First-principles data

Calculations on TiSi2-type RuAl₂ (+0.75% uniaxial strain along [010]) with LDA yield a mean atomic volume of 13.5 A^3/atom.
Calculations on rhombohedral ordered In₀.₆Ga₀.₂Al₀.₂N [R3m, no. 160] with PET-OMat-S (machine-learned potential) yield a mean atomic volume of 14.1 A^3/atom.
Calculations on Sc2Co2RuIr [C2/m] with r²SCAN yield a mean nearest-neighbour (NN) distance of ruthenium for a coordination number of 6 of 2.566 Å and a mean nearest-neighbour (NN) distance of cobalt for a coordination number of 6 of 2.482 Å.
With r²SCAN, we obtain for orthorhombic Ta₃Mo [Immm, no. 71] (on the lattice of Zr3Mo) a mean distance to the closest neighbouring atom of 2.921 Å and an average first-shell bond length around the Ta site of 3.147 Å.
Calculations on Ni2CoIn3 [Cmmm] with MACE-MPA-0 (machine-learned potential) yield a formation energy from the elements of -0.08 eV/atom.
Calculations on rhombohedral CuSc₂O [R3m, no. 160] (+3% biaxial strain in the (0001) plane) with GGA-PBEsol yield a density of states within about 0.2 eV of the Fermi energy of 0.728 states/eV per atom, a mean magnitude of the group velocity on the Fermi surface of 2.408 10⁵ m/s, a strain-induced change in total energy of 13.88 meV/atom and a mean biaxial stress (tension positive) of 5.051 GPa.
Calculations on orthorhombic HfZr₂Nb₆Mo₃ [Cmmm, no. 65] with GGA-PBEsol yield a bulk modulus B of 164 GPa.
With r²SCAN, we obtain for orthorhombic Ca₂SnSe₂S [Imm2, no. 44] (+2.25% biaxial strain in the (001) plane, other dimensions held) a min. optical phonon freq. at Γ (imag. as negative) of -59.81 cm^-1, an ε∞ (isotropic average) of 8.488 and a long-wavelength refractive index n∞ averaged over polarisation directions of 2.913.
With PET-OMat-S (machine-learned potential), we obtain for monoclinic Co₃Ag₂Sn [C2/m, no. 12] a min. optical phonon freq. at Γ (imag. as negative) of 58.85 cm^-1.
Calculations on trigonal ordered Hf₀.₅Zr₀.₅S₀.₇₅Se₁.₂₅ [P3m1, no. 156] (-1.5% biaxial strain in the (0001) plane) with rVV10 yield a strain-induced change in total energy of 4.973 meV/atom and a mean biaxial stress (tension positive) of -2.195 GPa.
With LDA, we obtain for Cu5Si [R32] (on the lattice of Cu5Ge) a density of states within about 0.2 eV of the Fermi energy of 0.284 states/eV per atom.
Calculations on TiZn2Sb [I-4m2] (on the lattice of ZrZn2Sb) with HSE yield a calculated bandgap energy of 0.00 eV.